Computed values

| formula | symmetry | case | method | computed energy gap [eV] |
|---|---|---|---|---|
| tetragonal HfThBr8 | I-4m2 | on the lattice of HfThCl8 | HSE06 | 3.56 |